Q: What does B3LYP-D4/C-PCM give for TS1 (In(OH)2(H2O)-AsH2 + HF, In–As cleavage, InAs cluster model, aq.) (6 further explicit waters, etchant at 1 mol/L, a path on which the metal first binds the new group; at this point: H transfer)?
A: The In–As distance to the leaving group is 2.605 Å and the imaginary frequency magnitude is 467 cm⁻¹.